Simulation summary

compound, space group, system, functional, remark, result
tantalum metal, "P42/mnm, tetragonal", "vacancy-trapped carbon, the lowest of the inequivalent Ta sites, equilibrium vacancy concentration, 1 bar each of CH4 and H2, compound formation suppressed", DFT (r2SCAN), not checked against measurements, "log₁₀ c_eq (dissolved C atoms per host atom, T = 100 °C) -34.8; log₁₀ c_eq (dissolved C atoms per host atom, T = 400 °C) -17.2; log₁₀ c_eq (dissolved C atoms per host atom, T = 800 °C) -8.7"
divanadium nitride, "P-31m, trigonal", "carbon at an interstitial site, in 1 bar CH4 + 1 bar H2, provided no compound precipitates", r2SCAN+rVV10 on rescaled r2SCAN geometries, "not checked against measurements; the lowest interstitial has a host atom off its site, which may take a high barrier to reach; in the undisturbed crystal it would dissolve less, bind to vacancies more strongly and perhaps move faster; beyond the dilute limit, so only a formal value", "log₁₀ c_eq (dissolved C atoms per host atom, T = 400 °C) -0.4; log₁₀ c_eq (dissolved C atoms per host atom, T = 800 °C) 2.0"